Computed values

At the DD-r2SCAN level, Tiᵢ in baddeleyite-type HfO₂ (spin-polarized, total moment 1 μB at charge state +1 and 0 μB at charge state 0) (remark: the spin is unsure; such values missed their lab check) shows a vertical emission energy if radiative (electron capture at charge +1) of 0.21 eV and a vertical photoionization energy (electron release from charge 0) of 1.93 eV.

At the HSE06 level, N_O in β-Ga₂O₃ (3-fold Ga-coordinated O site, mean distance 1.87 Å, total magnetic moment 1 μB for q = 0 and 0 μB for q = -1, metastable configuration for q = -1) (remark: the host also self-traps holes; such energies were too low in their lab check) shows a vertical emission energy if radiative (hole capture at charge -1) of 1.88 eV and a vertical photoionization energy (hole release from charge 0) of 4.08 eV.

According to DD-r2SCAN, Cᵢ in β-Si₃N₄ (P6₃/m) (spin-polarized, total moment 0 μB at charge state +2 and 1 μB at charge state +1) (remark: such values missed their lab check) has a vertical emission energy if radiative (electron capture at charge +2) of 3.99 eV, a vertical photoionization energy (electron release from charge +1) of 6.68 eV, a vertical emission energy if radiative (hole capture at charge +1) of 0.27 eV and a vertical photoionization energy (hole release from charge +2) of 2.96 eV.

According to HISS, Cd_Si in quartz (SiO₂) (P3₂21) (spin-polarized, total moment 1 μB at charge state -1 and 0 μB at charge state -2) (remark: such values missed their lab check) has a vertical emission energy if radiative (electron capture at charge -1) of 3.32 eV, a vertical photoionization energy (electron release from charge -2) of 6.41 eV, a vertical emission energy if radiative (hole capture at charge -2) of 2.56 eV and a vertical photoionization energy (hole release from charge -1) of 5.65 eV.

At the r2SCAN level, Nb_Si in Si (spin-polarized, total moment 1 μB at charge state 0 and 2 μB at charge state -1) (remark: such energies were too low in their lab check) shows a vertical emission energy if radiative (electron capture at charge 0) of 0.36 eV, a vertical photoionization energy (electron release from charge -1) of 0.42 eV, a vertical emission energy if radiative (hole capture at charge -1) of 0.35 eV and a vertical photoionization energy (hole release from charge 0) of 0.41 eV.

According to HISS, Si on Zr's site in monoclinic ZrO2 (P21/c) (net spin 0 μB at charge 0 and 1 μB at charge -1, in a metastable form at charge 0) (remark: the host also self-traps holes; such values missed their lab check) has a vertical emission energy if radiative (hole capture at charge -1) of 2.94 eV.

According to HSE06, the Vac_O-Ga_Zn associate in InGaZnO₄ (P2/m) (cations ordered, O site, first shell of 2 Ga + 2 Zn with mean distance 1.99 Å, m_tot = 1 μB at q = +2 and 0 μB at q = +1, metastable (not lowest-energy) state at q = +2) (remark: one charge is never the lowest (negative U); the pair isn't bound at some charges; such energies were too low in their lab check) has a vertical emission energy if radiative (electron capture at charge +2) of 0.27 eV, a vertical photoionization energy (electron release from charge +1) of 2.67 eV, a vertical emission energy if radiative (hole capture at charge +1) of 0.35 eV and a vertical photoionization energy (hole release from charge +2) of 2.75 eV.

According to HISS, Cu_Si in 4H-SiC (P6₃mc) (hexagonal Si site, spin moment 1 μB in charge state -2 and 0 μB in charge state -3) (remark: such values missed their lab check) has a vertical emission energy if radiative (electron capture at charge -2) of 0.31 eV, a vertical photoionization energy (electron release from charge -3) of 0.89 eV, a vertical emission energy if radiative (hole capture at charge -3) of 2.80 eV and a vertical photoionization energy (hole release from charge -2) of 3.37 eV.

According to HISS, the Vac_Ge-Sn_Ge associate in Ge (spin-polarized, total moment 1 μB at charge state -1 and 0 μB at charge state -2) (remark: it has rearranged away from the named sites; depends on the cell's size; such values missed their lab check) has a vertical emission energy if radiative (electron capture at charge -1) of 0.60 eV, a vertical photoionization energy (electron release from charge -2) of 0.66 eV, a vertical emission energy if radiative (hole capture at charge -2) of 0.40 eV and a vertical photoionization energy (hole release from charge -1) of 0.46 eV.

At the DD-r2SCAN level, Ca_Al in α-Al₂O₃ (spin-polarized, total moment 2 μB at charge state +1 and 1 μB at charge state 0) (remark: such values missed their lab check) shows a vertical emission energy if radiative (electron capture at charge +1) of 6.64 eV, a vertical photoionization energy (electron release from charge 0) of 9.98 eV, a vertical emission energy if radiative (hole capture at charge 0) of 0.17 eV and a vertical photoionization energy (hole release from charge +1) of 3.51 eV.

At the HSE06 level, Ge on N's site in wurtzite GaN (P63mc) (net spin 1 μB at charge +4 and 2 μB at charge +3, in a metastable form at charge +4) (remark: it has rearranged away from the named sites; one charge is never the lowest (negative U); the same atoms are lower as another defect; the spin is unsure; a lower electronic state was found; such energies were too low in their lab check) shows a vertical emission energy if radiative (electron capture at charge +4) of 1.07 eV and a vertical photoionization energy (hole release from charge +4) of 2.15 eV.